* Fe1 Mn3 Pd3 (space group P1, triclinic): TASK magnetization M 0.00 μB/atom
* MgZrCoIn (space group P42/mmc): HLE17 magnetization M 0.32 μB/atom
* Co4 Cu1 (space group I4/m, tetragonal), lattice fixed to that of Ir<sub>4</sub>Cu: MVS magnetization M 1.60 μB/atom
* Ga2 Mn3 Si1 (space group Cmmm, orthorhombic): r²SCAN magnetization M 1.31 μB/atom
* Cr2 Ir1 O8 Sb1 (space group Cmmm, orthorhombic): GGA-PBEsol magnetization M 0.33 μB/atom
* NiAgIr6 (space group P4/mmm): r²SCAN magnetization M 0.53 μB/atom
* Pd1 U1 Zn1 (space group P-62m, hexagonal): BEEF-vdW (remark: not the ground state) magnetization M 0.86 μB/atom
* Ti2Ru (space group P-3m1): rVV10 magnetization M 0.27 μB/atom
* Hf2ZrVN4 (space group Pmmm), at 12 GPa: GGA-PBEsol (remark: doubtful: the cells may be in different spin or electronic states, so their differences needn't come from the stated change) magnetization M 0.00 μB/atom
* Fe3 La1 O9 Sr2 (space group P-3m1, trigonal), -1% biaxial strain parallel to (0001): GGA-PBEsol magnetization M 0.64 μB/atom
* Pd3 V1 (space group P6<sub>3</sub>/mmc, hexagonal): OFR2 magnetization M 0.00 μB/atom
* Co2 Fe5 Ni1 (space group I4/mmm, tetragonal), +1% biaxial strain parallel to (001): r²SCAN magnetization M 2.37 μB/atom